First-principles data

Q: What does r2SCAN give for Sn2Ga3PtY3 in P31m, No. 157?
A: The density of states within about 0.4 eV of the Fermi level is 0.443 states/eV per atom.

Q: What does M08-SO give for TaFeMg2O6 in R3, No. 146 (remark: not the ground state)?
A: The theoretical widest gap near the Fermi level is 7.840 eV, the theoretical gap between filled and empty levels is 7.840 eV and the largest spin moment on one atom is 4.361 μB.

Q: What does SevenNet-0 (machine-learned potential) give for a neutral Hg vacancy in Cu2HgSnS2Te2 in C2 (32-atom cell, from the pure elements)?
A: The defect formation energy is 0.61 eV.

Q: What does HSE06 give for Cu substituting for Pb in PbO in I4/m (1 in 12)?
A: The theoretical gap between filled and empty levels is 2.059 eV, the net spin moment of the cell is 1 μB and the largest spin moment on one atom is 0.708 μB.

Q: What does rev-vdW-DF2 give for a (10-10)-oriented film of BaO (about 8 Å thick)?
A: The ionization potential is 3.02 eV.

Task: estimate the r2SCAN result for the (100) surface of ZrMn2B2 in I4/mmm (11.8 Å film).
Answer: work function 4.14 eV

Q: What does r2SCAN give for Zr substituting for Sc in ScCu2Si2 in I4/mmm (1 in 5)?
A: The lattice constant a is 3.800 Å, the lattice constant c is 10.01 Å, the mean distance from the doped site to its 16 nearest neighbours is 3.030 Å and the change in volume per atom is -0.388 %.

Task: estimate the LDA result for SnVTi2 in P4/mmm, No. 123.
Answer: density of states within about 0.2 eV of the Fermi level 0.810 states/eV per atom and mean Fermi velocity 2.972 10⁵ m/s

Q: What does PBEsol give for a Zn_Pd center in Pd2Pt5Y in Pbam, No. 55 (1 in 8)?
A: The density of states within about 0.4 eV of the Fermi level is 0.924 states/eV per atom.

Q: What does EAM (force field) give for the (11-20) surface of ZrPdAg in P63/mmc (4.7 Å film)?
A: The surface energy is 1.36 J/m².

Q: What does HSE06 give for Mn2PtNi5La4Si8 in I-42m, No. 121?
A: The energy of formation is -0.82 eV per atom.

Q: What does r2SCAN give for a neutral O_i center in Ga6PAs3Sb2 in C222, No. 21 (24-atom cell)?
A: The largest shift of a host atom is 0.559 Å.